Calculated properties

Compound	Symmetry	System	Method	Remark	Result	experimental value
In₄Te₂SeS	P3m1	[0001]–[11̄00] shear strain: +6.75%	PBE+D3(BJ)	-	theoretical band-gap energy 0.15 eV	-
TaNb3P4	C2	-	PET-OMat-S (machine-learned potential)	without LO-TO splitting	highest optical phonon frequency at Γ 390 1/cm	-
Li₂ZnSnS₄	I4̄2m	+1.5% uniaxial deformation along [100], cell otherwise fixed	PBE	-	mean nearest-neighbour distance 2.406 angstrom; shortest bond length from Sn to its first coordination sphere 2.442 angstrom; distance from Sn to its farthest first-shell neighbor 2.442 angstrom	-
Zr4Al3C6	P63/mmc	-3% uniaxial strain along [0001]	LDA	-	electronic density of states near the Fermi level (within about 0.4 eV) 0.094 states/eV per atom	-
InGaTe2H2	Pmm2	-	PET-MAD-S 1.6 (machine-learned potential)	-	formation enthalpy 0.19 eV per atom	-
CdHgZn₂S₄	P3m1	-	r2SCAN	doubtful	orientationally averaged electronic relative permittivity ε_r,∞ 6.141; orientationally averaged refractive index in the long-wavelength limit 2.478	-
YAlO₃	R32	-	SevenNet-l3i5+D3(BJ) (machine-learned potential)	without LO-TO splitting	highest optical phonon frequency at Γ 704 1/cm	-
LaY₃Al₈	C2/m	-	PET-OMat-S (machine-learned potential)	-	VRH shear modulus G 55.43 GPa; E_Hill 132.1 GPa; Γ-point frequency of the computational cell's topmost phonon branch 367.2 1/cm; energy difference ΔE with respect to the P4̄m2 ordered configuration -3.629 meV per atom; ν_VRH 0.192; polycrystalline longitudinal elastic wave velocity v_l 5.944 km s⁻¹	-
W₂MoVS₈	Pmm2	-3% equibiaxial strain in (010)	GFN1-xTB (tight binding)	-	volume 15.8 Å³ per atom	-
BiScO₃	Pm3̄m	-	LDA	doubtful: it includes the strain energy of another functional's geometry	relative energy E_rel (reference: P4mm structure) 227.3 meV per atom	-
2H-Ge	-	-	PET-OMat-S (machine-learned potential)	-	lowest Γ-point phonon frequency excluding acoustic modes (imaginary reported as negative) 49.43 1/cm	-
Co2PdNi3	P3m1	-4.5% biaxial strain in the (0001) plane	WC	-	electronic density of states near the Fermi level (within about 0.2 eV) 1.087 states/eV per atom; DOS spin polarization near E_F -69.05 %; highest spin moment of any atom 1.733 μ_B	-
Ru₄CSi₃	R3	-	MACE-MPA-0 (machine-learned potential)	without LO-TO splitting	highest optical phonon frequency at Γ 523 1/cm	-
InGaP2	P3m1	+1.6% uniaxial strain along [0001], other dimensions held	PET-OMat-S+D3(BJ) (machine-learned potential)	-	elastic strain energy 2.790 meV per atom; uniaxial stress σ (positive in tension) 2.380 GPa	-
Al₂PAs	Cm	-	PET-OMat-S (machine-learned potential)	-	bulk modulus B 74 GPa	-
NaBiS₂	R3̄m	+1% [112̄0] uniaxial strain	PET-MAD-S 1.6 (machine-learned potential)	-	elastic strain energy 0.546 meV per atom; uniaxial stress σ (positive in tension) 0.720 GPa	-
TiWGe	P6̄2m	-	r2SCAN	-	electronic density of states near the Fermi level (within about 0.2 eV) 0.766 states/eV per atom	-
HfGeN₂	P4/mmm	-	MACE-MPA-0 (machine-learned potential)	-	bulk modulus B 163 GPa	-
Ti₂Ta₃Nb₃C₄	P3m1	-0.5% [0001] uniaxial strain	PET-OMat-S (machine-learned potential)	-	elastic strain energy 0.353 meV per atom; uniaxial stress σ (positive in tension) -1.672 GPa	-
CuAlS₂	I4̄2d	fixed CuAlSe₂ cell	PBEsol	-	average electron effective mass 0.17 mₑ	unstrained CuAlS2 (I-42d): electron mass = 0.12 m_e (single crystal, exciton reflectivity analysis)
YNbO₄	P4̄m2	-	MS2	doubtful: it includes the strain energy of another functional's geometry	formation enthalpy -3.05 eV per atom	-
Ga2Al5As5Sb2	R3m	-	PET-OMAD-S (machine-learned potential)	without LO-TO splitting	highest optical phonon frequency at Γ 366 1/cm	-
BN	-	sheet, -2.4% uniaxial strain along a shortest lattice vector	r2SCAN	-	elastic strain energy 14.72 meV per atom; 2D uniaxial stress σ (positive in tension) -7.371 N/m	-
SnGeSi₂O₈	P3	at 2 GPa	PBE	-	volume 17.8 Å³ per atom	-